DFT results

Q: What does r²SCAN give for a sodium dopant on a calcium site in CaF₂ (space group Fm-3m) (lowest formation energy configuration for each q) (remark: not checked against measurements)?
A: The relaxation volume (charge -1, Fermi level at the valence band top) is 3.6 Å³, the relaxation volume (charge -1, Fermi level at the conduction band bottom) is -7.2 Å³, the slope of the formation energy with tensile biaxial strain in the (001) plane (charge -1, Fermi level at the valence band top) is -29 meV/% and the slope of the formation energy with tensile strain under uniaxial stress along [110] (charge -1, Fermi level at the valence band top) is -8 meV/%.

Q: What does RPBE give for the vacancy in Au (in the lowest-energy configuration along its migration path) (remark: the same calculation in PBEsol missed its lab check)?
A: The relaxation volume is -7.7 Å³.

Q: What does HSE give for B on Hf's site in monoclinic HfO2 (space group P21/c) (in its lowest form at each charge) (remark: not checked against measurements)?
A: The relaxation volume (charge 0) is 2.1 Å³.

Task: estimate the r²SCAN result for interstitial Al in Al2Y (space group Fd-3m) (in an open site, not as a dumbbell, lowest such form found).
Answer: relaxation volume (96-site supercell) 26.4 Å³

Q: What does DD-r2SCAN give for Zn on Si's site in 4H-SiC (space group P63mc) (in its lowest form at each charge) (remark: the spin is unsure; not checked against measurements)?
A: The relaxation volume (charge 0) is 5.0 Å³, the slope of the formation energy with tensile biaxial strain in the (001) plane (charge 0) is -64 meV/% and the slope of the formation energy with tensile strain under uniaxial stress along [100] (charge 0) is -25 meV/%.

Task: estimate the r²SCAN result for a pair made of a tungsten dopant on a titanium site and a missing titanium atom in anatase TiO₂ (space group I4₁/amd) (in the lowest-energy configuration along its migration path) (remark: not checked against measurements).
Answer: relaxation volume (charge -2, Fermi level at the valence band top) 2.1 Å³ and relaxation volume (charge -2, Fermi level at the conduction band bottom) 3.2 Å³

Task: estimate the r²SCAN result for a rhenium-on-aluminum antisite in Al₆Re (space group Cmcm) (Al-8f site).
Answer: relaxation volume (224-site supercell) -3.0 Å³, distance from the defect atom to the nearest Al atom 2.46 Å and displacement of the Re defect atom from the center of its site 0.11 Å

Q: What does HSE give for a pair made of a magnesium dopant on a silicon site and an oxygen dopant on a nitrogen site in beta-Si₃N₄ (space group P6₃/m) (lowest formation energy configuration for each q) (remark: not checked against measurements)?
A: The relaxation volume (charge 0) is 7.9 Å³.

Task: estimate the HSE result for interstitial magnesium in baddeleyite (ZrO₂) (in the lowest-energy configuration along its migration path) (remark: a rival form or path lies close; not checked against measurements).
Answer: relaxation volume (charge +2, Fermi level at the valence band top) 7.4 Å³ and relaxation volume (charge +2, Fermi level at the conduction band bottom) 6.3 Å³

Task: estimate the DD-r2SCAN result for vanadium (V, which isn't a vacancy) on In's site in bixbyite In2O3 (space group Ia-3) (in its lowest form at each charge) (remark: not checked against measurements).
Answer: relaxation volume (charge 0) -6.6 Å³

Q: What does HSE give for a pair made of a missing arsenic atom and a missing boron atom in zinc-blende BAs (lowest formation energy configuration for each q) (remark: not checked against measurements)?
A: The relaxation volume (charge 0) is -5.4 Å³, the slope of the formation energy with tensile biaxial strain in the (001) plane (charge 0) is 74 meV/%, the slope of the formation energy with tensile strain under uniaxial stress along [110] (charge 0, minimum over orientations) is 2 meV/% and the slope of the formation energy with tensile strain under uniaxial stress along [110] (charge 0, maximum over orientations) is 71 meV/%.

Q: What does HSE give for a pair made of arsenic on a lattice site and interstitial carbon in Si (lowest formation energy configuration for each q)?
A: The relaxation volume (charge +1, Fermi level at the valence band top) is 9.9 Å³, the relaxation volume (charge +1, Fermi level at the conduction band bottom) is 7.1 Å³, the slope of the formation energy with tensile biaxial strain in the (001) plane (charge +1, Fermi level at the valence band top, minimum over orientations) is -184 meV/%, the slope of the formation energy with tensile biaxial strain in the (001) plane (charge +1, Fermi level at the valence band top, maximum over orientations) is 104 meV/%, the slope of the formation energy with tensile strain under uniaxial stress along [110] (charge +1, Fermi level at the valence band top, minimum over orientations) is -95 meV/% and the slope of the formation energy with tensile strain under uniaxial stress along [110] (charge +1, Fermi level at the valence band top, maximum over orientations) is 99 meV/%.

Q: What does HSE give for Zn on Ge's site in rutile GeO2 (space group P42/mnm) (in its lowest form at each charge) (remark: not checked against measurements)?
A: The relaxation volume (charge -1, Fermi level at the valence band top) is 5.8 Å³ and the relaxation volume (charge -1, Fermi level at the conduction band bottom) is -2.7 Å³.

Task: estimate the HSE result for a cobalt dopant on a gallium site in GaP (lowest formation energy configuration for each q) (remark: not checked against measurements).
Answer: relaxation volume (charge -1, Fermi level at the valence band top) -2.5 Å³, relaxation volume (charge -1, Fermi level at the conduction band bottom) 0.8 Å³, slope of the formation energy with tensile biaxial strain in the (001) plane (charge -1, Fermi level at the valence band top) 15 meV/% and slope of the formation energy with tensile strain under uniaxial stress along [110] (charge -1, Fermi level at the valence band top) 8 meV/%

Task: estimate the r²SCAN result for a native iridium interstitial in IrAl (space group Pm-3m) (two Ir atoms sharing one Ir site, pair axis roughly ∥ ⟨101⟩).
Answer: relaxation volume (108-site supercell) 31.2 Å³ and Bader charge of the interstitial Ir atom -1.84 e

Task: estimate the r²SCAN result for a missing aluminum atom in AuAl₂ (space group Fm-3m).
Answer: relaxation volume (192-site supercell) -2.9 Å³ and distance from the vacant site to the nearest Au atom 2.61 Å